First-principles data

r²SCAN+rVV10 run on a free-standing (100) film of 6 cation layers cut from β (C2/m) Ga2O3, indexed on a 12.2 × 3.0 × 5.8 Å cell, 2×1 cell, bare, doped with 2 N for O and 1 O vacancy per 35 Å² cell, dopants in the outermost cation layer (remark: not checked against measurements) finished: solution energy with NH3 consumed and H2O released = 2.367 eV per N, vacuum-level step change ΔΔE_vac (doped minus undoped, dopant side minus opposite side) = 0.77 eV
r²SCAN on r²SCAN+rVV10 geometries run on isolated slab with 6 metal-atom layers built from bulk ferroelectric Pca21 Hf0.5Zr0.5O2 in the (001) orientation, polar axis c, Hf and Zr in alternate planes, 1×2 cell, with 2 × (OH⁻ added on the positive face and H⁺ added on the negative face), doped with 1 N for O and 1 F for O per 53 Å² cell, dopants in the middle layers (remark: not checked against measurements) finished: N dopant solution energy vs. HF and NH3 taken in and H2O expelled = 1.759 eV per N
r²SCAN on r²SCAN+rVV10 geometries run on a free-standing (101) film of 6 cation layers cut from tetragonal (P42/nmc) ZrO2, indexed on a 3.6 × 3.6 × 5.2 Å cell, with 2 H2O taken up on each face, doped with 2 N for O and 1 O vacancy per 45 Å² cell, dopants in the second cation layer (remark: not checked against measurements; includes a lasting rearrangement of the host) finished: solution energy with NH3 consumed and H2O released = 2.617 eV per N